First-principles data

We ran HSE on a neutral oxygen monovacancy (next to 3 Ga and 1 Mg) in MgZnGa4O8 [C2/m, no. 12] (28-atom host supercell, chemical potentials taken from the elemental phases) (remark: doubtful: it includes the strain energy of another functional's geometry) and found that its formation energy E_f is 5.28 eV.
When a neutral hydrogen monovacancy (1-fold site) in Sr2PtH4 [I4/mmm, no. 139] (35-atom host supercell, chemical potentials taken from the elemental phases) is calculated with r²SCAN, the formation energy E_f is 1.65 eV.